{"compound": "BaSrPd2Te2", "space_group": "Pc", "method": "HSE", "mixing energy relative to BaPdTe and SrPdTe in the I41md structure [meV/atom]": 6.038}